Simulation summary

1T-titanium disulphide, two-dimensional crystal, 3 monolayers
functional: DFT-LDA
mean density of states in a window of roughly ±0.2 eV centred on E_F: 0.160 states/eV per atom

BaMgCu2 (11-20) surface (#194), film 9.0 angstroms in thickness
functional: DFT (PBEsol)
mean density of states in a window of roughly ±0.2 eV centred on E_F: 0.552 states/eV per atom

Ag2In2Sn (#127)
functional: OFR2
remark: doubtful
mean density of states in a window of roughly ±0.2 eV centred on E_F: 0.453 states/eV per atom

RhCo, (110) film, about 9 Å thick ({100} on the underlying cubic axes)
functional: r2SCAN meta-GGA
mean density of states in a window of roughly ±0.2 eV centred on E_F: 0.881 states/eV per atom
spin polarization ratio near the Fermi energy: -57.12 %
highest spin magnetic moment among all atomic sites: 2.221 μ_B

CoCu3Sn6 (0 0 1) surface (#14), film 18.2 angstroms in thickness
functional: r²SCAN+rVV10
mean density of states in a window of roughly ±0.2 eV centred on E_F: 0.440 states/eV per atom

Ti2CoNiSi2 (0 1 0) surface (#26), film 6.9 angstroms in thickness
functional: r²SCAN+rVV10
mean density of states in a window of roughly ±0.2 eV centred on E_F: 0.826 states/eV per atom

Nb5W4 (1 1 0) surface (#139), film 13.7 angstroms in thickness
functional: r2SCAN meta-GGA
mean density of states in a window of roughly ±0.2 eV centred on E_F: 0.853 states/eV per atom

In2Sn (C2/m), (001) surface, 6.5 Å film
functional: DFT (PBEsol)
mean density of states in a window of roughly ±0.2 eV centred on E_F: 0.424 states/eV per atom